According to GAM, a neutral W vacancy (site 3 of 3) in Ta2NbW3C6 (Cm) (24-atom cell, from the pure elements) (remark: doubtful: it includes the strain energy of another functional's geometry) has a ΔEf of 4.37 eV. According to MACE-MPA-0 (machine-learned potential), Pb4STe2Se (I4/mmm) has a mean atomic volume of 32.3 Å3/atom. According to r2SCAN meta-GGA, the (110) facet of magnesium zinc oxide Mg5ZnO6 (P-4m2) (11.9-Å-thick slab) has an ionization potential of 5.21 eV. According to r²SCAN+D3(BJ), B_Si in CrSiTe3 (R-3) (sublattice concentration 1/6) has a lattice parameter along the a axis of 6.785 Å, a c-axis lattice parameter of 20.00 Å, an average distance from the dopant site to its 4 nearest neighbors of 2.188 Å and a change in average atomic volume of -4.011 %. At the r2SCAN meta-GGA level, the (100) facet of Au2SnBi intermetallic (Pmmn) (6.6-Å-thick slab) shows an average nearest-neighbor distance ⟨dNN⟩ of 2.835 Å, a film thickness (nucleus to nucleus) of 4.515 Å and a shortest interatomic contact of 2.765 Å. According to r²SCAN+SOC, the (10-11) facet of Mo2Al intermetallic (P-3m1) (8.8-Å-thick slab) has a near-Fermi-level density of states (DOS, window half-width ≈ 0.2 eV) of 0.630 states/eV per atom. According to WC, a Ba2MgS2I2(100) slab (I4/mmm) (9.9-Å-thick slab) (remark: doubtful: it includes the strain energy of another functional's geometry) has a surface energy σ of 0.48 J/m2. According to r2SCAN meta-GGA, Ti_Sn in δ-AuSn (P63/mmc) (dopant: Ti, 12.5%) has a near-Fermi-level density of states (DOS, window half-width ≈ 0.4 eV) of 0.490 states/eV per atom. According to PET-OMat-S (machine-learned potential), a MgAl2GeN4(100) slab (I-42m) (6.8-Å-thick slab) has a surface energy σ of 3.33 J/m2. At the r2SCAN meta-GGA level, V_Pd (q = 0) in Y2PdGa intermetallic (P21/m) (32-site supercell, all Δμ = 0 relative to the elemental phases) shows a ΔEf of 2.41 eV. At the r²SCAN+D3(BJ)-ATM level, Cl_S (site 2 of 8) in Ag2CdZn3Ga2S8 (P1) (sublattice concentration 1/16) shows a calculated widest band gap in the vicinity of the Fermi level of 1.219 eV and a calculated energy separation between the highest filled and lowest empty states of 0.188 eV. At the DFT-LDA level, the (100) facet of LaCuZnGa2 intermetallic (I-4m2) (6.4-Å-thick slab) (remark: doubtful) shows a near-Fermi-level density of states (DOS, window half-width ≈ 0.2 eV) of 0.662 states/eV per atom.